Simulation summary

- the reaction CH3OH* → CH2OH* + H* on Ir(211) precovered with 1.6 (MeCp) per nm², 1.82 nm² cell: r2SCAN+rVV10//rev-vdW-DF2 (remark: the same calculation in rev-vdW-DF2 missed its lab check on clean surfaces' barriers) activation energy from the adsorbed reactant 0.52 eV, activation energy of the reverse reaction from the separately adsorbed products 1.35 eV
- N2H4* dissociation to 2 NH2* on Ru(10-15) pre-covered with 8.9 O atoms/nm², 1.35 nm² cell: rev-vdW-DF2 (remark: this method missed its lab check on clean surfaces' barriers; the layer rearranges into a higher form than its reference, and a lower one may exist; the search may have missed a lower arrangement of the layer) activation energy from the adsorbed reactant 0.92 eV, activation energy of the reverse reaction from the separately adsorbed products 2.17 eV, transition-state energy relative to that on the clean surface, both referenced to the gas phase 0.48 eV